Formula; Space group; Method; Result; measured
Cs₂SiSb₂; Ibam, #72; r2SCAN+rVV10; "theoretical density 4.24 g/cm^3; ΔE vs. competing phases 40 meV per atom; cohesive energy of the solid 2.85 eV/atom"; -
Tl₂TeO₄; C2/c, #15; r2SCAN meta-GGA; "theoretical density 8.08 g/cm^3; ΔE vs. competing phases -34 meV per atom; cohesive energy of the solid 3.55 eV/atom"; Tl2TeO4 (phase not stated): density = 6.76 g/cm³ (291 K)
Zr₃CON; Imm2, #44; DFT (PBEsol); "phonon-limited resistivity along the most conductive direction at 300 K 11.68 uOhm cm; ratio of the largest to the smallest principal resistivity 2.31; line resistivity at 8 nm linewidth and 300 K (square cross-section) 17.7 uOhm cm"; -
ordered Na₀.₅Li₀.₅F; P3m1, #156; r2SCAN+rVV10; average volume per atom 11 Å³/atom; -